DFT results

At the r²SCAN level, CdMgO4Zn2 in Pmm2 shows a calculated Eg^dir of 1.211 eV.
At the GW (G0W0 from r²SCAN) level, BaCu2O2 in I41/amd shows a calculated Eg^dir of 2.023 eV.